Task: estimate the B3LYP-D4/C-PCM result for the second transition state in the aqueous cleavage of the Si-Si bond of SiF-Si at a corner of a ten-atom cage cut from silicon and capped with H, as on a (111) face (a cluster model of silicon) by water (3 further explicit waters, in pure water, associative path; at this point: Si-Si breaks and 2 H transfers).
Answer: r(Si–Si_leaving) 3.635 Å and unsigned wavenumber of the imaginary mode 109 cm-1